LaY₄Au₅(110) slab (P4/mmm), 7.5 Å thick layer by DFT (r2SCAN) → density of states within about 0.2 eV of the Fermi level 0.767 states/eV per atom